Relaxed structures from a DFT study of an NbOI2-type monolayer of NbOCl2; at -2% biaxial strain

They can include metastable forms, forms that only their symmetry keeps from distorting, and reference structures, such as a clean host or a free molecule. Many lattices were held, and may come from another functional.

A free-standing sheet (4 Cl, 2 Nb and 2 O atoms), relaxed in r2SCAN+rVV10:
8
Lattice="3.7883 0 0 0 6.5466 0 0 0 18" pbc="T T F"
Cl 0.048 0 7.034
Cl 0.048 3.273 7.266
Nb 0.048 1.445 9
O 1.942 1.561 9
O 1.942 4.985 9
Nb 0.048 5.101 9
Cl 0.048 3.273 10.734
Cl 0.048 0 10.966

A free-standing sheet (4 Cl, 2 Nb and 2 O atoms), relaxed in r2SCAN:
8
Lattice="3.8032 0 0 0 6.5782 0 0 0 18" pbc="T T F"
Cl 0.048 0 7.035
Cl 0.048 3.289 7.275
Nb 0.048 1.449 9
O 1.95 1.547 9
O 1.95 5.031 9
Nb 0.048 5.129 9
Cl 0.048 3.289 10.725
Cl 0.048 0 10.965

A free-standing sheet (4 Cl, 2 Nb and 2 O atoms), relaxed in r2SCAN while held at one point of the path of reversal:
8
Lattice="3.8032 0 0 0 6.5782 0 0 0 18" pbc="T T F"
Cl 0.048 0 7.067
Cl 0.048 3.289 7.307
Nb 0.054 1.45 9.033
O 1.95 1.549 9.032
O 1.949 5.03 9.033
Nb 0.043 5.129 9.033
Cl 0.049 3.289 10.759
Cl 0.048 0 10.998

A free-standing sheet (4 Cl, 2 Nb and 2 O atoms), relaxed in PBEsol:
8
Lattice="3.791 0 0 0 6.5174 0 0 0 18" pbc="T T F"
Cl 0.049 0.005 7.086
Cl 0.049 3.242 7.309
Nb 0.048 1.447 9.023
O 1.944 4.964 8.961
Nb 0.047 5.072 9.042
O 1.944 1.55 9.105
Cl 0.049 3.276 10.756
Cl 0.048 6.513 10.98

A free-standing sheet (4 Cl, 2 Nb and 2 O atoms), relaxed in PBEsol:
8
Lattice="3.791 0 0 0 6.5174 0 0 0 18" pbc="T T F"
Cl 0.048 0 7.054
Cl 0.048 3.259 7.275
Nb 0.048 1.446 9
O 1.944 1.563 9
O 1.944 4.954 9
Nb 0.049 5.071 9
Cl 0.048 3.259 10.725
Cl 0.048 0 10.946

A free-standing sheet (4 Cl, 2 Nb and 2 O atoms), relaxed in LDA:
8
Lattice="3.7447 0 0 0 6.4586 0 0 0 18" pbc="T T F"
Cl 0.048 0.007 7.096
Cl 0.047 3.198 7.309
O 1.92 4.892 8.898
Nb 0.048 1.438 9.014
Nb 0.047 5.022 9.051
O 1.92 1.564 9.169
Cl 0.048 3.261 10.756
Cl 0.047 6.453 10.97

A free-standing sheet (4 Cl, 2 Nb and 2 O atoms), relaxed in LDA:
8
Lattice="3.7447 0 0 0 6.4586 0 0 0 18" pbc="T T F"
Cl 0.048 0 7.065
Cl 0.048 3.229 7.273
Nb 0.048 1.437 9
O 1.92 1.605 9
O 1.92 4.854 9
Nb 0.047 5.022 9
Cl 0.048 3.229 10.727
Cl 0.048 0 10.935
